Computed values

## Si dangling bond backed by two Si and one Ge near the interface of the HfO2/SiO2 stack on Si0.75Ge0.25(001) strained to Si, 0.4 Å into the Si0.75Ge0.25 from interface 1, the upper (001) face of Si0.75Ge0.25 against SiO2, total charge 0, reaction: Si• + H2 → Si-H + H
RPBE results
remark: one path at one site in one model; the same calculation in HSE06 missed its lab check
ΔE_rxn (separated reactants → separated products): 1.26 eV

## dangling bond on a Ga atom back-bonded to two As and one O, near the interface between Al2O3 and In0.5Ga0.5As(001) terminated by cations, 0.5 Å into the In0.5Ga0.5As from interface 1, the upper cation-terminated (001) face of In0.5Ga0.5As against Al2O3, total charge 0, reaction: Ga-H + HCl → Ga-Cl + H2
RPBE results
remark: one path at one site in one model; not checked against measurements
ΔE_rxn (separated reactants → separated products): -0.61 eV

## •Si≡Si3 defect near the HfSiO4/Si(001) interface, 0.6 Å into the Si from interface 1, the upper (001) face of Si against HfSiO4, total charge 0, reaction: Si• + HCl → Si-Cl + H
HSE06 results
remark: one path at one site in one model; not checked against measurements
ΔE_rxn (separated reactants → separated products): 1.19 eV